La2Rh4GeSi3 (P-4m2) | r2SCAN | bandwidth of hyperbolic dispersion: 0.00 eV | average interband ε₂ between 800 and 2500 nm: 39
intermetallic La$_{2}$RhPd$_{3}$Ga$_{4}$ (P$\bar{4}$m2, no. 115) | r2SCAN | bandwidth of hyperbolic dispersion: 0.00 eV | average interband ε₂ between 800 and 2500 nm: 43
intermetallic Sr$_{2}$Au$_{3}$Zn$_{5}$ (Ibam, no. 72) | r2SCAN | bandwidth of hyperbolic dispersion: 0.00 eV | average interband ε₂ between 800 and 2500 nm: 41
intermetallic Mg$_{3}$AgZn$_{2}$ (P4/mmm, no. 123) | r2SCAN | bandwidth of hyperbolic dispersion: 0.00 eV | average interband ε₂ between 800 and 2500 nm: 53